First-principles data

rhombohedral Ga2Pt3 (#167) by GGA-PBEsol => mass per unit volume 15.61 g cm⁻³, formation energy ΔE_cp relative to the most competing phases 151 meV/atom, total DOS at the Fermi energy 0.18 per eV per atom